DFT-PBE gives PtNiSi₂ (#31) (at 6 GPa) a calculated band gap of 0.00 eV.
RPBE predicts that TaNb₂C₃ (#139) (on the lattice of TaNb2N3) has a calculated band gap of 0.00 eV.
Experimentally, ZnS (cubic, F-43m) has a band gap of 3.8 eV (single crystal). DFT-HSE06 predicts that 15R-ZnS (R3m) has a calculated band gap of 3.26 eV.
HSE06@PBE gives YSeH (#187) (-2.4% uniaxial strain along [11-20]) a calculated band gap of 2.43 eV.